InSb-I, (110) slab, t_film = 4.7 Å
functional: PET-OMat-S (machine-learned potential)
surface energy σ: 0.30 J/m^2

triclinic SbI3F8 in P-1
functional: PBE+D3(BJ)
remark: doubtful
harmonic average of the effective mass of holes over crystal directions: 3.640 m_e

majindeite (Mg2Mo3O8), P replacing O (PO) (next to 1 Mg and 3 Mo), 1/16 substitution
functional: DFT-PBEsol
remark: doubtful: the cell's symmetry or starting geometry may have kept it from a lower structure
electronic density of states near the Fermi level (within about 0.4 eV): 0.266 states/eV per atom

rhombohedral Pb3SiGe2Cl18 in R32
functional: HSE06@PBE
computed bandgap: 3.12 eV

hexagonal close-packed Ru, (0001) slab, t_film = 4.2 Å
functional: DFT-PBEsol
work function Φ: 5.12 eV
observed: work function 5.52 eV (single crystal, (0001) face, photoemission)

HgIn2, (100) surface slab, ca. 9 Å thick, outermost mercury exchanged for gold
functional: DFT-PBEsol
avg. NN distance rNN: 2.948 angstrom
thickness d from the bottommost to the topmost atom: 6.814 angstrom
nearest-neighbour separation between a substitutional atom and the host film: 2.763 angstrom

trigonal HfTa2C3 in P-3m1, neutral Ta vacancy defect (VTa), pure-element reservoirs, 24-atom supercell
functional: TPSS
remark: doubtful: it includes the strain energy of another functional's geometry
E_f: 5.64 eV

GeSb2Te4, neutral Sb vacancy defect (VSb) (site 1 of 2) in a sheet, pure-element reservoirs, 28-atom supercell
functional: DFT (LDA)
remark: doubtful: it includes the strain energy of another functional's geometry
E_f: 1.00 eV

monoclinic Hf2SnS6 in C2/m, 2D sheet, 2L
functional: rev-vdW-DF2
ionization energy: 6.70 eV

orthorhombic ThP2 in Pnma
functional: DFT-PBEsol
electronic density of states near the Fermi level (within about 0.4 eV): 0.205 states/eV per atom

rhombohedral Au4Ag in R-3m
functional: EAM (force field)
wavenumber of the lowest-lying optical phonon at the Brillouin zone centre (negative if imaginary): 29.21 cm-1

trigonal Cd2SeTe in P3m1, neutral Se antisite on the Te site (SeTe), pure-element reservoirs, 36-atom supercell
functional: DFT (LDA)
remark: doubtful: it includes the strain energy of another functional's geometry
E_f: -0.27 eV